Calculated properties

| Formula | Symmetry | Case | Functional | Remark | Result |
|---|---|---|---|---|---|
| TaPd9Sb2 | P4/mmm | Zn substituting for Pd (site 1 of 4), 5.56% Zn | LDA | - | D(E) averaged from about 0.4 eV below to about 0.4 eV above EF 0.640 states/eV per atom |
| MoPd12Au3 | P4/mmm | - | GAM | - | D(E) averaged from about 0.4 eV below to about 0.4 eV above EF 1.114 states/eV per atom |
| V | Im-3m | - | LDA | - | D(E) averaged from about 0.4 eV below to about 0.4 eV above EF 1.643 states/eV per atom |
| Hf3Zr3Ti2N8 | Cm | neutral N interstitial, 48-atom cell | OFR2 | - | D(E) averaged from about 0.4 eV below to about 0.4 eV above EF 0.335 states/eV per atom |
| Nb₅As₄ | I4/m | tungsten substitutional on niobium (W_Nb) (12-fold site), 1 of 15 replaced | PBEsol | - | D(E) averaged from about 0.4 eV below to about 0.4 eV above EF 0.405 states/eV per atom |
| HfZrTaS₆ | - | arsenic substitutional on sulfur (As_S) (next to 1 Hf and 2 Zr) in a sheet, 1 of 18 replaced | BEEF-vdW | doubtful | D(E) averaged from about 0.4 eV below to about 0.4 eV above EF 0.326 states/eV per atom |
| FeAl6 | Cmcm | Hf substituting for Al (site 2 of 3), 1 in 24 | r2SCAN+SOC | - | D(E) averaged from about 0.4 eV below to about 0.4 eV above EF 0.334 states/eV per atom |
| Ti4Co7Ge6 | Im-3m | Sb substituting for Ge, 16.7% Sb | r²SCAN | - | D(E) averaged from about 0.4 eV below to about 0.4 eV above EF 0.862 states/eV per atom |
| ScAuIn | P6̄2m | - | r2SCAN+SOC | - | D(E) averaged from about 0.4 eV below to about 0.4 eV above EF 0.351 states/eV per atom |
| Nb₃Mo | Fm3̄m | neutral niobium vacancy (V_Nb) (next to 8 Nb), 32 atoms/cell | HSE06 | - | D(E) averaged from about 0.4 eV below to about 0.4 eV above EF 0.893 states/eV per atom |
| Mo2Ru5Co | P4/mmm | - | PBEsol | - | D(E) averaged from about 0.4 eV below to about 0.4 eV above EF 0.951 states/eV per atom |
| Y₃GeTe₂ | C2/m | lutetium substitutional on yttrium (Lu_Y) (site 2 of 2), 1 of 18 replaced | HSE06 | - | D(E) averaged from about 0.4 eV below to about 0.4 eV above EF 0.285 states/eV per atom |
| Ga3Al3N4P2 | P3m1 | neutral Ga-on-P antisite (site 1 of 2), 36-atom cell | SG4 | - | D(E) averaged from about 0.4 eV below to about 0.4 eV above EF 0.091 states/eV per atom |
| BaAu2In | R-3m | Sr substituting for Ba, 1 in 8 | HSE06 | - | D(E) averaged from about 0.4 eV below to about 0.4 eV above EF 0.458 states/eV per atom |
| Mg₁₄InSn | P4/mmm | - | LDA | - | D(E) averaged from about 0.4 eV below to about 0.4 eV above EF 0.417 states/eV per atom |
| CaCo₃Ga₂ | P6/mmm | titanium substitutional on calcium (Ti_Ca), 1 of 6 replaced | PBEsol | - | D(E) averaged from about 0.4 eV below to about 0.4 eV above EF 1.105 states/eV per atom; electron spin polarization in an energy window around EF -46.25 %; total magnetic moment per cell 11.55 μ_B; largest local spin magnetic moment μ_spin 0.999 μ_B |
| Nb₂MoReSe₈ | Pmm2 | - | LDA | - | D(E) averaged from about 0.4 eV below to about 0.4 eV above EF 0.548 states/eV per atom |
| SiC | Cm | boron substitutional on carbon (B_C) (site 3 of 7), 14.3% B doping | r2SCAN-L | - | D(E) averaged from about 0.4 eV below to about 0.4 eV above EF 0.134 states/eV per atom |
| IrCo2Ag | R-3m | Ni substituting for Co (next to 9 Co and 3 Ir), 6.25% Ni | MS-B86bl | - | D(E) averaged from about 0.4 eV below to about 0.4 eV above EF 0.893 states/eV per atom; electron spin polarization in an energy window around EF -39.93 %; total magnetic moment per cell 27.39 μ_B; largest local spin magnetic moment μ_spin 1.865 μ_B |
| hexagonal GaTe | P63/mmc | Sc substituting for Ga, 1 in 16 | rVV10 | - | D(E) averaged from about 0.4 eV below to about 0.4 eV above EF 0.054 states/eV per atom |
| TaIrCu₂Ni₂ | Imm2 | - | HSE06 | - | D(E) averaged from about 0.4 eV below to about 0.4 eV above EF 0.461 states/eV per atom; arithmetic mean of the Voigt and Reuss shear moduli 97.19 GPa; Young's modulus E in the Hill approximation 257.2 GPa; highest zone-center phonon frequency of the computed cell 417.6 cm⁻¹; energy of mixing ΔE_mix (reference states: TaIrCu₄ and TaIrNi₄, both in space group F4̄3m) 27.41 meV atom⁻¹; ν_VRH 0.323 |
| Y₈As₃PS₄ | R3̄m | - | PBEsol | - | D(E) averaged from about 0.4 eV below to about 0.4 eV above EF 0.315 states/eV per atom |
| Ag₂Cu₃Al₈ | Cmmm | - | rMS-RPBEl | - | D(E) averaged from about 0.4 eV below to about 0.4 eV above EF 0.258 states/eV per atom |
| Co₃Ni₃Cu₄ | P3m1 | - | AM05 | - | D(E) averaged from about 0.4 eV below to about 0.4 eV above EF 0.866 states/eV per atom; electron spin polarization in an energy window around EF -46.22 %; largest local spin magnetic moment μ_spin 1.708 μ_B |
| Hf₃Nb₄C₂N₅ | Cm | neutral nitrogen vacancy (V_N) (site 3 of 5), 42 atoms/cell | rev-vdW-DF2 | - | D(E) averaged from about 0.4 eV below to about 0.4 eV above EF 0.339 states/eV per atom |
| TaW₂Co₁₂ | I4/m | - | r²SCAN | - | D(E) averaged from about 0.4 eV below to about 0.4 eV above EF 0.844 states/eV per atom; electron spin polarization in an energy window around EF -57.17 %; largest local spin magnetic moment μ_spin 1.487 μ_B |
| Au₅Ag₄Zn₄ | P1̄ | neutral gold antisite on the silver site (Au_Ag), 26 atoms/cell | HSE06 | doubtful | D(E) averaged from about 0.4 eV below to about 0.4 eV above EF 0.270 states/eV per atom |
| AuInSn | F-43m | Zn substituting for In, 1 in 8 | HISS | doubtful | D(E) averaged from about 0.4 eV below to about 0.4 eV above EF 0.247 states/eV per atom |
| NbCo4Ag | F-43m | neutral Co-on-Ag antisite, 24-atom cell | r2SCAN+rVV10 | - | D(E) averaged from about 0.4 eV below to about 0.4 eV above EF 0.997 states/eV per atom; electron spin polarization in an energy window around EF -50.83 %; total magnetic moment per cell 24.75 μ_B; largest local spin magnetic moment μ_spin 1.813 μ_B |
| AgAu3Cu2Sn2 | Pm | neutral Cu vacancy (next to 1 Ag, 3 Au, 2 Cu and 4 Sn), 32-atom cell | HISS | - | D(E) averaged from about 0.4 eV below to about 0.4 eV above EF 0.261 states/eV per atom |
| Fe₂IrCo₂NiGa₂ | P4̄m2 | palladium substitutional on nickel (Pd_Ni), 1 of 4 replaced | PBEsol | - | D(E) averaged from about 0.4 eV below to about 0.4 eV above EF 0.816 states/eV per atom; electron spin polarization in an energy window around EF -50.31 %; largest local spin magnetic moment μ_spin 2.886 μ_B |
| V5Au | Cmmm | Pd substituting for Au, 1 in 4 | TM | - | D(E) averaged from about 0.4 eV below to about 0.4 eV above EF 1.026 states/eV per atom |